{"formula": "Ag2 S4 Sn1 Sr1", "sg": "C2/m", "xc": "DFT-PBEsol", "remark": "doubtful", "near-Fermi-level density of states (DOS, window half-width ≈ 0.2 eV) [states/eV per atom]": 0.274}
{"formula": "Pd2CoAl", "sg": "P3m1", "case": "at 2.5 GPa", "xc": "SCAN", "near-Fermi-level density of states (DOS, window half-width ≈ 0.2 eV) [states/eV per atom]": 0.353, "average vF [10⁵ m/s]": 6.534, "spin polarisation near the Fermi level [%]": 5.32, "maximum local spin moment [μ_B]": 1.641}
{"formula": "ordered Hf₀.₄Ti₀.₆N", "sg": "R3̄m", "xc": "TPSS", "near-Fermi-level density of states (DOS, window half-width ≈ 0.2 eV) [states/eV per atom]": 0.376}
{"formula": "ZrSi2-type titanium digermanide", "xc": "DFT-PBE", "near-Fermi-level density of states (DOS, window half-width ≈ 0.2 eV) [states/eV per atom]": 0.343, "structural energy difference relative to the Fddd form [meV per atom]": 10.66}
{"formula": "beta′-AgZn", "sg": "Pm-3m", "case": "+1% uniaxial strain along [111]", "xc": "PBEsol+SOC", "near-Fermi-level density of states (DOS, window half-width ≈ 0.2 eV) [states/eV per atom]": 0.249, "average vF [10⁵ m/s]": 13.96}
{"formula": "Mo1 Ru1", "sg": "P4/mmm", "xc": "DFT-PBEsol", "near-Fermi-level density of states (DOS, window half-width ≈ 0.2 eV) [states/eV per atom]": 1.040, "average vF [10⁵ m/s]": 6.122}
{"formula": "Ge2 Mo1 Nb1 Si2", "sg": "F222", "case": "uniaxial strain ∥ [100]: -2.25%", "xc": "DFT-PBE", "near-Fermi-level density of states (DOS, window half-width ≈ 0.2 eV) [states/eV per atom]": 0.458, "energy relative to the unstrained structure [meV per atom]": 7.370, "axial stress under uniaxial loading (tensile positive) [GPa]": -6.993}
{"formula": "Zr2TiVSi4", "sg": "Pmm2", "xc": "DFT (LDA)", "near-Fermi-level density of states (DOS, window half-width ≈ 0.2 eV) [states/eV per atom]": 0.515}
{"formula": "Ge1 In2 Te4", "case": "sheet", "xc": "DFT-r2SCAN", "near-Fermi-level density of states (DOS, window half-width ≈ 0.2 eV) [states/eV per atom]": 0.192}
{"formula": "Si2Bi2O", "sg": "I4/mmm", "case": "at 3 GPa", "xc": "DFT-PBE", "near-Fermi-level density of states (DOS, window half-width ≈ 0.2 eV) [states/eV per atom]": 0.360}
{"formula": "rock-salt HfN", "sg": "Fm-3m", "xc": "DFT-PBE", "near-Fermi-level density of states (DOS, window half-width ≈ 0.2 eV) [states/eV per atom]": 0.316, "average vF [10⁵ m/s]": 10.54}
{"formula": "C2 Sc1 Ta1", "sg": "R3̄m", "case": "+1.6% equibiaxial strain in (0001)", "xc": "DFT-r2SCAN", "near-Fermi-level density of states (DOS, window half-width ≈ 0.2 eV) [states/eV per atom]": 0.130, "energy relative to the unstrained structure [meV per atom]": 10.32, "average in-plane normal stress (+ tensile, − compressive) [GPa]": 8.523}
{"formula": "LaFeO3", "sg": "R-3c", "case": "at 12 GPa", "xc": "DFT-PBEsol", "near-Fermi-level density of states (DOS, window half-width ≈ 0.2 eV) [states/eV per atom]": 0.522, "spin polarisation near the Fermi level [%]": -66.50, "maximum local spin moment [μ_B]": 2.348, "experimental value": "LaFeO3 (Pnma) at ambient pressure: ordered moment = 4.6 μB (for Fe)"}
{"formula": "ordered CdSe₀.₅Te₀.₅", "sg": "R3̄m", "xc": "optB86b-vdW", "near-Fermi-level density of states (DOS, window half-width ≈ 0.2 eV) [states/eV per atom]": 0.315, "average vF [10⁵ m/s]": 4.721}
{"formula": "C1 Ge2 Si5", "sg": "Pmm2", "case": "[010]–[001] shear strain: +5.4%", "xc": "GFN1-xTB (tight binding)", "near-Fermi-level density of states (DOS, window half-width ≈ 0.2 eV) [states/eV per atom]": 0.042, "energy relative to the unstrained structure [meV per atom]": 10.52, "shearing stress [GPa]": 3.136}
{"formula": "La1 Ru3 Sn2", "sg": "P6/mmm", "xc": "WC", "near-Fermi-level density of states (DOS, window half-width ≈ 0.2 eV) [states/eV per atom]": 1.153, "spin polarisation near the Fermi level [%]": -13.40, "maximum local spin moment [μ_B]": 0.281}
{"formula": "Cu1 In4", "sg": "I4/mmm", "xc": "DFT (LDA)", "near-Fermi-level density of states (DOS, window half-width ≈ 0.2 eV) [states/eV per atom]": 0.447}
{"formula": "Bi2 Fe1 O6 Ru1", "sg": "R3", "case": "-1% equibiaxial strain in (0001)", "xc": "DFT-r2SCAN", "remark": "doubtful: the average over energy may be far from the value at the Fermi level itself, and can even change the other way", "near-Fermi-level density of states (DOS, window half-width ≈ 0.2 eV) [states/eV per atom]": 0.577}
{"formula": "Ag2NiSn", "sg": "F-43m", "case": "-0.5% uniaxial strain along [001]", "xc": "WC", "near-Fermi-level density of states (DOS, window half-width ≈ 0.2 eV) [states/eV per atom]": 0.442, "average vF [10⁵ m/s]": 7.567, "energy relative to the unstrained structure [meV per atom]": 0.050, "axial stress under uniaxial loading (tensile positive) [GPa]": -0.132}
{"formula": "α-titanium", "case": "uniaxial strain ∥ [112̄0]: +4.5%", "xc": "DFT-PBE", "near-Fermi-level density of states (DOS, window half-width ≈ 0.2 eV) [states/eV per atom]": 1.161, "average vF [10⁵ m/s]": 2.667}
{"formula": "C1 Hf5 O4", "sg": "R3̄m", "case": "lattice fixed to that of Hf₅CN₄", "xc": "DFT-PBE", "near-Fermi-level density of states (DOS, window half-width ≈ 0.2 eV) [states/eV per atom]": 0.400}
{"formula": "half-Heusler LuPtBi", "xc": "rSCAN", "near-Fermi-level density of states (DOS, window half-width ≈ 0.2 eV) [states/eV per atom]": 0.039}
{"formula": "Pb2HfNbO6", "sg": "P4/mmm", "xc": "DFT-PBEsol", "near-Fermi-level density of states (DOS, window half-width ≈ 0.2 eV) [states/eV per atom]": 0.361}
{"formula": "Ru4HfTaSi4", "sg": "P4/mmm", "xc": "SCAN", "near-Fermi-level density of states (DOS, window half-width ≈ 0.2 eV) [states/eV per atom]": 0.444}
{"formula": "Ca1 Co1 O3", "sg": "Pm3̄m", "case": "12 GPa", "xc": "DFT-PBEsol", "near-Fermi-level density of states (DOS, window half-width ≈ 0.2 eV) [states/eV per atom]": 0.643, "spin polarisation near the Fermi level [%]": -77.08, "maximum local spin moment [μ_B]": 1.717}
{"formula": "B2 Co1 Fe1", "sg": "Pmn2₁", "case": "-1.5% equibiaxial strain in (010)", "xc": "DFT-r2SCAN", "near-Fermi-level density of states (DOS, window half-width ≈ 0.2 eV) [states/eV per atom]": 0.418, "spin polarisation near the Fermi level [%]": -48.34, "maximum local spin moment [μ_B]": 1.825, "energy relative to the unstrained structure [meV per atom]": 4.347, "average in-plane normal stress (+ tensile, − compressive) [GPa]": -6.518}
{"formula": "PtTe2", "sg": "P-3m1", "case": "+1% uniaxial strain along [0001]", "xc": "rev-vdW-DF2", "near-Fermi-level density of states (DOS, window half-width ≈ 0.2 eV) [states/eV per atom]": 0.435, "average vF [10⁵ m/s]": 5.584, "energy relative to the unstrained structure [meV per atom]": 0.329, "axial stress under uniaxial loading (tensile positive) [GPa]": 0.367}
{"formula": "NiAl2", "sg": "P-3m1", "xc": "DFT-PBE", "near-Fermi-level density of states (DOS, window half-width ≈ 0.2 eV) [states/eV per atom]": 0.419, "average vF [10⁵ m/s]": 5.755}
{"formula": "Fe3Sb", "sg": "Pm-3m", "xc": "DFT-PBEsol", "near-Fermi-level density of states (DOS, window half-width ≈ 0.2 eV) [states/eV per atom]": 1.144, "average vF [10⁵ m/s]": 2.634, "spin polarisation near the Fermi level [%]": -38.45, "GH [GPa]": 49.12, "isotropic Young's modulus in the Voigt–Reuss–Hill (VRH) scheme [GPa]": 130.9, "elastic stiffness c11 [GPa]": 162.9}
{"formula": "SrHg", "sg": "Pm-3m", "xc": "PBEsol+D3(BJ)", "near-Fermi-level density of states (DOS, window half-width ≈ 0.2 eV) [states/eV per atom]": 0.585, "average vF [10⁵ m/s]": 6.625}
{"formula": "TaMoSTe3", "sg": "P3m1", "case": "-3.6% uniaxial strain along [1-100]", "xc": "DFT-PBE", "near-Fermi-level density of states (DOS, window half-width ≈ 0.2 eV) [states/eV per atom]": 0.607}
{"formula": "ordered ZrSi₀.₇₅Ge₀.₂₅", "sg": "P2/m", "case": "lattice fixed to that of Ti₄Si₃Ge", "xc": "DFT-PBEsol", "near-Fermi-level density of states (DOS, window half-width ≈ 0.2 eV) [states/eV per atom]": 0.351}